DFT results

## C$_9$H$_{11}$N$_3$O$_2$S (P$\bar{1}$, #2)
r2SCAN+rVV10 results
per-atom electron population of the occupied C(2p) states: 2.6
occupied C 2p band center relative to the valence band maximum: -5.70 eV
per-atom electron population of the occupied H(1s) states: 0.6
occupied H 1s band center relative to the valence band maximum: -6.92 eV
per-atom electron population of the occupied O(2p) states: 4.3
occupied O 2p band center relative to the valence band maximum: -5.64 eV

## C9H6FNO3S (P-1)
r2SCAN+rVV10 results
per-atom electron population of the occupied N(2p) states: 3.2
occupied N 2p band center relative to the valence band maximum: -3.52 eV
per-atom electron population of the occupied S(3p) states: 1.3
occupied S 3p band center relative to the valence band maximum: -7.90 eV
per-atom electron population of the occupied F(2p) states: 5.2
occupied F 2p band center relative to the valence band maximum: -6.70 eV